DFT results

* alpha-CdP2O6: r²SCAN+rVV10 net spin moment 0.0 μB/atom
* BaReF6 (R-3m, rhombohedral): DFT-r2SCAN net spin moment 0.4 μB/atom
* LuNi4Cu (P-6m2, hexagonal): DFT-PBE net spin moment 0.1 μB/atom
* Mn4F11 (P1, triclinic): r²SCAN+U net spin moment 1.1 μB/atom
* LaThPS3 (Pc, monoclinic): DFT-r2SCAN net spin moment 0.0 μB/atom
* VOBr2 (C2/c, monoclinic): r²SCAN+U+rVV10 net spin moment 0.2 μB/atom
* rock-salt RbCl (Fm-3m): r²SCAN+rVV10 net spin moment 0.0 μB/atom
* NSOF5 (Pm): r²SCAN+D4 net spin moment 0.0 μB/atom
* PbHgIn2Se4 (I222): HSEsol net spin moment 0.0 μB/atom
* LaCrC2 (Cc, monoclinic): DFT-r2SCAN net spin moment 0.0 μB/atom
* Na2U3F12 (P3, trigonal): DFT-PBEsol (remark: the magnetic order is undecided) net spin moment 0.5 μB/atom
* In3Ta5O17 (P-1): DFT-r2SCAN net spin moment 0.0 μB/atom
* BiCuTeBr2 (P3m1, trigonal): HSEsol net spin moment 0.0 μB/atom
* orthorhombic ZnSiN2 (Pna21, orthorhombic): r²SCAN+rVV10 net spin moment 0.0 μB/atom
* KTl3CuCl5 (P-4m2): r²SCAN+rVV10 net spin moment 0.0 μB/atom
* As2OS2 (Cm): r²SCAN+rVV10 net spin moment 0.0 μB/atom